Computed values

According to r²SCAN, a Ga atom (bonded to 4 O; 3.57 Å from the defect) at an O vacancy holding one H (charge -1; as H on metal; the missing O was bonded to 2 In, 1 Ga and 1 Zn; nearest metals Ga at 1.7 Å, Zn at 2.6 Å, In at 2.6 Å, In at 3.0 Å and Zn at 3.4 Å) in InGaZnO4 (amorphous, low density, 4.75 g/cm³) (remark: such values missed their lab check; a learned potential made the glass; it may ionize in a larger cell; metals trap two of the electrons, and in HSE06 such forms are almost never as stable as charge +1; includes a lasting rearrangement of the glass) has a ⁷¹Ga C_Q of 19.1 MHz and a quadrupolar asymmetry parameter ηQ of 0.40.
According to r²SCAN, a Ga atom (bonded to 4 O; 2.91 Å from the defect) at an O vacancy (charge +2; the missing O was bonded to 1 In, 1 Ga and 2 Zn; nearest metals In at 2.2 Å, Zn at 2.6 Å, Zn at 2.8 Å, Ga at 2.9 Å and Zn at 3.0 Å) in amorphous oxide with a metal composition of In:Ga:Zn = 5:1:6 (remark: such values missed their lab check; a learned potential made the glass; the structure isn't a minimum in HSE06) has a ⁷¹Ga C_Q of 19.5 MHz and a quadrupolar asymmetry parameter ηQ of 0.69.
According to r²SCAN, a Ga atom (bonded to 4 O; 3.60 Å from the defect) at interstitial H (charge +1; as a hydroxyl; nearest metals Ga at 2.4 Å, In at 2.4 Å, Zn at 2.5 Å, Ga at 2.6 Å and Ga at 2.9 Å) in amorphous oxide with a metal composition of In:Ga:Zn = 2:3:1 (remark: such values missed their lab check; a learned potential made the glass) has a ⁷¹Ga C_Q of -10.0 MHz and a quadrupolar asymmetry parameter ηQ of 0.39.
According to HSE06 on r²SCAN geometries, a Ga atom (bonded to 4 O at 1.82 to 1.86 Å) in amorphous oxide with a metal composition of In:Ga:Zn = 2:1:1 (pristine structure from quench run 5) (remark: such values missed their lab check; a learned potential made the glass) has a ⁷¹Ga C_Q of 19.5 MHz.
According to r²SCAN, a Ga atom (bonded to 4 O at 1.83 to 1.92 Å) in amorphous Ga-Zn oxide (Ga:Zn = 5:1) (defect-free, quenched sample 2) (remark: such values missed their lab check; a learned potential made the glass) has a ⁷¹Ga C_Q of -11.3 MHz and a quadrupolar asymmetry parameter ηQ of 0.23.
At the LAK on r²SCAN geometries level, a Ga atom (bonded to 4 O; 3.31 Å from the defect) at an O vacancy (charge +2; the missing O was bonded to 1 Ga and 3 Zn; nearest metals Zn at 2.0 Å, Zn at 2.3 Å, Zn at 2.5 Å, Ga at 3.2 Å and Ga at 3.2 Å) in amorphous Ga-Zn oxide (Ga:Zn = 1:1) (remark: such values missed their lab check; a learned potential made the glass; includes a lasting rearrangement of the glass) shows a ⁷¹Ga C_Q of -28.0 MHz.
At the r²SCAN level, a Ga atom (neighbours O at 1.82, 1.84, 1.89 and 2.02 Å; nearest metal Ga at 2.77 Å; 2.45 Å from the defect) at an O vacancy (charge +2; the missing O was bonded to 3 Ga; nearest metals Ga at 2.4 Å, Ga at 2.4 Å, Ga at 3.0 Å, Ga at 3.2 Å and Ga at 3.5 Å) in glassy Ga2O3 (remark: such values missed their lab check; a learned potential made the glass; includes a lasting rearrangement of the glass) shows a ⁷¹Ga C_Q of 48.7 MHz and a quadrupolar asymmetry parameter ηQ of 0.49.
At the LAK on r²SCAN geometries level, a Ga atom (bonded to 4 O at 1.83 to 1.93 Å) in amorphous oxide with a metal composition of In:Ga:Zn = 3:1:1 (pristine structure from quench run 1) (remark: such values missed their lab check; a learned potential made the glass) shows a ⁷¹Ga C_Q of -17.0 MHz.